AuCu3 (#194), Co_Cu, substitution level 1/18
functional: BEEF-vdW
remark: doubtful
density of states within about 0.4 eV of the Fermi energy: 0.418 states/eV per atom
total spin moment m_s of the cell: 1.201 μB

YAlSi2 (#164)
functional: MACE-MPA-0 (machine-learned potential)
mean atomic volume: 20 A^3/atom

GdAlO3 perovskite (#62), Dy_Gd, doped with 25% dysprosium
functional: HSE
theoretical E_LUMO − E_HOMO: 6.120 eV
total spin moment m_s of the cell: 26 μB
max. atomic spin moment m_s: 6.847 μB

WOF3 (#63), free-standing 2D crystal, N = 2 layers
functional: HSEsol
theoretical VBM–CBM gap: 0.0 eV

BaSr3Sb2O (#107), F_O, substitution level 1/5
functional: GGA-PBEsol
energy of substitution: 0.2 eV

In6AsSb5 (#1), Ga_In (site 3 of 6), substitution level 1/18
functional: r2SCAN+SOC
remark: doubtful: it includes the strain energy of another functional's geometry
energy of substitution: 0.0 eV

CsRbMg2Bi2 (P4mm), neutral Bi vacancy (site 2 of 2), 48-atom cell, from the pure elements
functional: MS0
remark: doubtful: it includes the strain energy of another functional's geometry
ΔE_f: 2.9 eV

Fe2Al3Si (Fd-3m), Ga substituting for Si, 1 in 4
functional: r2SCAN+rVV10
density of states within about 0.4 eV of the Fermi energy: 0.544 states/eV per atom